DFT results

- monoclinic AsSeBr (space group P2_1/m), on the lattice of AsSeCl: r2SCAN+D3(BJ) mean nearest-neighbor separation 2.600 Å, mean bond length between the Br site and its 3 nearest neighbours 2.846 Å